Calculated properties

| crystal | symmetry | case | functional | remark | result |
|---|---|---|---|---|---|
| bare Ni(111) | - | ordered monolayer of the carboxylic acid C13H23F3O2 (R-COOH → RCOO* + ½ H2, R = 12,12,12-trifluorododecyl) | rev-vdW-DF2 | this kind of calculation missed its lab check | optimal packing density among 3.21, 3.85 and 4.81 (lowest energy per molecule) 3.21 molecules/nm² |
| surface step MoO<sub>2</sub>Br<sub>2</sub>* + SiCl<sub>3</sub>* → MoO<sub>2</sub>Br* + SiBrCl<sub>3</sub>* on the silicon-terminated (110) face of Mo<sub>5</sub>Si<sub>3</sub> | - | - | optB88-vdW//rev-vdW-DF2 | this method puts whole depositions too far uphill | ΔE<sub>rxn</sub> (species adsorbed separately) 0.91 eV |
| tungsten mononitride | Pm-3m | interstitial niobium atom | PBEsol on r2SCAN geometries | not checked against measurements | Nb defect formation energy (reference: elemental bulk Nb) -1.11 eV |
| hydrolytic Si–N scission mediated by aqueous NH₃ in a Si(OH)₃-NHSi(OH)₃ cluster representing silicon nitride | - | with 3 extra explicit water molecules and 1 M etchant, via an associative route | ωB97M-V/SMD//B3LYP-D4 | this method missed its lab check | electronic energy change from the isolated reactants to the product complex -101.9 kJ mol⁻¹ |
| α-cristobalite SiO<sub>2</sub>(101) slab with single (Q3) silanols at a coverage of 4.9 nm⁻² | - | W atom (in Cl3HW; bonded to H and 3 Cl, and to 2 O of the surface) of the adsorbed product of the step O-WCl4* + AlHMe2 → O-WHCl3* + AlMe2Cl (earlier: WCl5 binds at O-H and loses Cl as HCl), areal coverage of 0.61 per square nanometer | PBEsol ΔSCF on r2SCAN+rVV10 geometries | not checked against measurements; the product may have lower forms; less sure, as electrons probably drifted into a level that the hole pulls down; about the mean of a spin-split line; less sure for a transition metal in a compound | XPS chemical shift of W 4f7/2 vs. W bonded to 6 F in WF<sub>6</sub>(g) -5.14 eV |
| amorphous Ga-Zn oxide (Ga:Zn = 5:1) | - | Ga atom (with a share of the trapped electrons; neighbours O at 1.95, 1.96, 2.00 and 2.05 Å; nearest metal Ga at 2.46 Å; 1.81 Å from the defect) at an O vacancy (charge 0; the missing O was bonded to 3 Ga and 1 Zn; nearest metals Ga at 1.6 Å, Ga at 1.8 Å, Ga at 2.1 Å, Zn at 2.7 Å and Ga at 3.5 Å) | HSE06 ΔSCF on r2SCAN geometries | not checked against measurements; a learned potential made the glass | E<sub>B</sub>(Ga 2p) − ⟨E<sub>B</sub>(Ga 2p, defect-free film)⟩ -0.50 eV |
| V_O–H pair near the monoclinic HfO<sub>2</sub>(001)/amorphous SiO<sub>2</sub> heterointerface | - | 0.6 angstroms inside the SiO<sub>2</sub> (amorphous) from interface 1 | TASK | one site in one model; the passivant doesn't stay bonded at the defect; a nearby site is lower; a lower state of another sort isn't counted; includes a wider rearrangement of the stack; the same calculation in HSE06 missed its lab check | ε(+3/+1) − E<sub>VBM</sub> (monoclinic HfO<sub>2</sub>) 2.49 eV |
| otherwise H-passivated Ge(110) surface | - | reaction BH2* + H* → BH* + H2(g) (elimination from an adsorbed fragment; the group's H leaves with the other site's H, and its B atom bonds to that site) at two bonded surface atoms (Ge-BH2 and Ge-H), lateral cell area of 1.36 nm² | rev-vdW-DF2//r2SCAN+rVV10 | not checked against measurements; other bonds change too | overall reaction energy, products separated 1.28 eV |
| shorted Hf<sub>0.5</sub>Zr<sub>0.5</sub>O<sub>2</sub>-based FeCAP (Pca21 phase, (111) orientation) with Rh(111) electrodes | - | 6 cation planes thick, ordered alloy, fcc Rh strained to fit the film, abrupt single-domain model, polarization counted from cubic fluorite, with 1 O removed for each outermost cation at its top interface, polarized away from the top interface, planes counted from the interface that the polarization points away from | r2SCAN+rVV10 | not checked against measurements | mean net Bader charge on the cations of cation layer 1 2.20 e; mean net Bader charge on the cations of cation layer 2 2.67 e; mean net Bader charge on the cations of cation layer 3 2.67 e; mean net Bader charge on the cations of cation layer 4 2.67 e; mean net Bader charge on the cations of cation layer 5 2.67 e; mean net Bader charge on the cations of cation layer 6 2.53 e |
| ordered Sc<sub>0.125</sub>Al<sub>0.875</sub>N | Cm | substitutional selenium impurity at the nitrogen site, ordered compound, not a random alloy, Wyckoff site 2a, 4 × Al at d<sub>avg</sub> = 1.94 Å, Δμ<sub>i</sub> = 0 for every element i (relative to the pure element) | r2SCAN with HSE06 band edges | not converged with the cell's size; not checked against measurements | formation energy for E<sub>F</sub> in the middle of the band gap 2.32 eV; equilibrium charge state for a mid-gap Fermi level 1 e |
| clean Mo(110) | - | surface Mo atom (bonded to 10 Mo, and to 2 C of the adsorbate; 0.1 Å above the adsorbate-free surface's top heavy atom; one of 2 alike) beside intact adsorbed C2H2, areal coverage of 0.89 per square nanometer | r2SCAN on r2SCAN+rVV10 geometries | - | ground-state partial charge on Mo from Bader analysis 0.30 e; Bader charge of Mo with the core hole (hole charge included) -0.15 e |
| ruthenium | P6<sub>3</sub>/mmc | cleavage fracture on a (0001) plane decorated with Y_Ru substitutional defects, Γ_Y = 3.95 nm⁻² (1 per 4 primitive 2D cells), cell charge q = 0, cut between atomic planes spaced by 2.13 Å, post-cleavage state with Y on the geometry-optimized surface | DFT-r2SCAN | - | electron work function (of the face with Y) 3.11 eV |
| a-InGaZnO<sub>4</sub> at a low density of 4.75 g/cm³ | - | H atom (neighbours Ga at 1.61 Å (which has 3 O), Ga at 1.91 Å (4 O); nearest O at 2.31 and 2.47 Å) at an O vacancy with one H 4.1 Å away (charge 0; as H on metal; the missing O was bonded to 1 In and 2 Ga; the metals nearest to the vacant site are In at 1.7 Å, Ga at 2.3 Å, Zn at 2.3 Å, Zn at 3.8 Å and Ga at 3.8 Å) | HSE06 on r2SCAN geometries | not checked against measurements; a learned potential made the glass; this form is never the stable one in HSE06 | ¹H a<sub>iso</sub> 11 MHz; ¹H A-tensor principal value (smallest by absolute value) 9.5 MHz; ¹H hyperfine coupling tensor principal component (intermediate in magnitude) 10.5 MHz; strongest principal hyperfine coupling to the hydrogen-1 nucleus 12.9 MHz |
| polar orthorhombic (Pca21) ZrO2 with Ca on 6.25% of the cation sites and Ta on 12.5% of the cation sites | - | stress-free, one quasi-random Zr26Ta4Ca2O64 cell | HSE06 on r2SCAN+rVV10 geometries | not checked against measurements | calculated electronic band gap (counting any defect levels) 5.17 eV |
| Ir(111) with a quarter monolayer of O adsorbed at fcc hollows in a (2×2) pattern | - | O atom (bonded to N) of intact adsorbed Co(CO)3(NO), areal coverage of 0.98 per square nanometer | r2SCAN+rVV10 | partly dissociated, with a bond stretched by over 18%; at best metastable, as a reacted form is lower | oxygen–nitrogen bond length 1.18 Å; Δz above the uppermost heavy atom of the adsorbate-free surface 1.7 Å |
| CoCl<sub>2</sub>* ⟶ CoCl* + Cl* on a 9.0 nm⁻² Cl-precovered, Si-terminated CoSi<sub>2</sub>(111) surface | - | lateral cell area: 1.12 nm² | rev-vdW-DF2 | this method puts whole depositions too far uphill; the surface itself rearranges; the layer rearranges into a higher form than its reference, and a lower one may exist; an adsorbed state may be short-lived; may include a further rebuilding of the surface | ΔE<sub>rxn</sub> (species adsorbed separately) 0.00 eV |
| bare Pt(111) | - | C atom (in C2H5Zn; bonded to 3 H and C) of the adsorbed product of the step ZnEt2 → ZnEt* + Et*, coverage 0.94 per nm² | RPBE ΔSCF on r2SCAN+rVV10 geometries | not checked against measurements; the program warned about the relaxation's electronic state; the product may have lower forms | C 1s core-level shift vs. C bonded to 3 H and C in gaseous DEZ (adsorbate-free surface work function added) -1.01 eV |
| free-standing (111) slab of polar orthorhombic (Pca21) Hf<sub>0.5</sub>Zr<sub>0.5</sub>O<sub>2</sub> with 6 cation layers | - | polar axis c, Hf and Zr in alternate planes, with 1 × (OH⁻ added on the positive face and H⁺ added on the negative face), doped with 1 Ti for Hf per 45 Å² cell, dopants in the middle layers | LDA on r2SCAN+rVV10 geometries | not checked against measurements | dopant formation energy with rutile TiO<sub>2</sub> as source and monoclinic HfO<sub>2</sub> as sink 0.371 eV per Ti |
| gaseous Rh(hfac) | - | name: (hexafluoroacetylacetonato)rhodium | binary-encounter-Bethe (BEB) theory on G0W0 levels//ωB97X-D3(BJ) | not checked against measurements; a ground state's spin is unsure | maximum total electron-impact ionization cross section 25.0 Å²; position of the maximum in the electron ionisation cross-section 99 eV |
| 4H-silicon carbide | P6<sub>3</sub>mc | substitutional scandium impurity at the silicon site complexed with a native carbon interstitial, at the k site of the Si sublattice, magnetization 1 μB (charge state 0) and 0 μB (charge state -1), metastable geometry in charge state -1 | DFT-r2SCAN | this method missed its lab check | (0/−) thermodynamic transition level above the valence band edge 1.70 eV; (0/−) thermodynamic transition level below the conduction band edge 0.91 eV |
| tetragonal P42/nmc ZrO<sub>2</sub> co-doped with Y on 3.12% of cation sites and H on 1.56% of anion sites | - | zero pressure, one Zr<sub>31</sub>YO<sub>63</sub>H SQS | DFT-PBEsol | not checked against measurements | minimum pseudocubic lattice parameter 5.075 Å; intermediate pseudocubic lattice parameter 5.075 Å; longest pseudocubic lattice parameter 5.179 Å |
| a Ge dangling bond (backed by two Ge and one O) with added Br near the interface of GeO2 on Ge(001) | - | 0.8 Å into the Ge from interface 1 | DFT-HSE06 | one site in one model | spin-only total magnetic moment of the supercell, charge state 0 0.00 Bohr magnetons; nearest-neighbor distance of the Br atom, to Ge, charge state 0 2.291 Å; IAO-based partial atomic charge on Br at total charge 0 -0.12 e |
| P vacancy near the pseudomorphic In<sub>0.5</sub>Ga<sub>0.5</sub>P/GaAs(001) interface | - | 0.7 Å into the In0.5Ga0.5P from interface 1, at a site bonded to 3 Ga + 1 In, Fermi level at the VBM of GaAs, against black P | DFT-HSE06 | one site in one model; not converged with the cell's size; not checked against measurements | formation energy of the defect with charge q = -1 3.85 eV; formation energy of the defect with charge q = -2 5.14 eV |
| bare RuAl(110) | - | ordered monolayer of the alcohol C10H5F17O (R-OH → RO* + ½ H2, R = 1H,1H,2H,2H-perfluorodecyl), 2.28 molecules per nm², 2 per cell | optB88-vdW on rev-vdW-DF2 geometries | not checked against measurements; r2SCAN+rVV10's magnetism here may be an artefact; noisy by about 0.05 eV | work function of the bare surface 4.93 eV |